PdRhRu12 (space group P2/m, #10) | WC (remark: doubtful: it includes the strain energy of another functional's geometry) | mixing energy relative to PdRu6 and RhRu6 in the R-3m structure 8.024 meV per atom